With PBEsol, we obtain for a sheet of MnGaAlS4 (remark: doubtful) a work function of 3.74 eV.